| formula | symmetry | case | functional | remark | result |
|---|---|---|---|---|---|
| gas-phase reaction BiH2I → BiH + HI | - | - | ωB97M-V | not checked against measurements; spin-contaminated; the products need a change of spin | enthalpy of activation at 298 K (one step) 130.1 kJ/mol; single-step Gibbs free energy barrier at 298 K and 1 bar 126 kJ/mol; single-step Gibbs free energy barrier at 500 K and 1 bar 124 kJ/mol; single-step Gibbs free energy barrier at 700 K and 1 bar 122 kJ/mol; activation entropy ΔS‡ at T = 298 K and p = 1 bar for a single step 13 J/(mol K) |
| monoclinic As2Se3 | P21/c | interstitial W, with the pure elements as reservoirs | HSE06 | a lower state may be missing; a hybrid suits this metal reservoir poorly; not checked against measurements | energy of defect formation with the Fermi level at the gap centre 1.98 eV; ground-state defect charge for EF − EV = Eg/2 0.00 e; defect formation energy of the +3 charge state for EF at the valence band edge 0.05 eV; defect formation energy of the +1 charge state for EF at the valence band edge 1.02 eV; defect formation energy of the 0 charge state for EF at the valence band edge 1.98 eV; defect formation energy of the -2 charge state for EF at the valence band edge 5.09 eV |
| amorphous In-Ga-Zn oxide (In:Ga:Zn = 2:1:2) | - | O atom (bonded to 2 In, 1 Ga and 1 Zn; to 1 In, 1 Ga and 1 Zn without the defect; 3.12 Å from the defect) at an O vacancy holding one H (charge -1; as H on metal; the missing O was bonded to 2 Ga and 1 Zn; nearest metals Zn at 1.7 Å, Ga at 1.8 Å, Ga at 2.6 Å, Zn at 2.9 Å and In at 3.2 Å) | r2SCAN | not checked against measurements; a learned potential made the glass; it may ionize in a larger cell; metals trap two of the electrons, and in HSE06 such forms are almost never as stable as charge +1; includes a lasting rearrangement of the glass; without the cell's charged background, about 0.2 eV higher per unit of positive charge; with the core hole its sign may differ | initial-state ΔBE(O 1s) vs. the O mean in the defect-free film 0.09 eV; initial-state ΔBE(O 1s) vs. the same atom without the defect 0.27 eV |
| Au (gold) | Fm-3m | freestanding [111]-oriented nanowire, 0.77 nm in diameter,, 19 atoms per unit cell | r2SCAN | partly reconstructed from the ideal cut | density of states at the Fermi level 0.334 states/(eV atom) |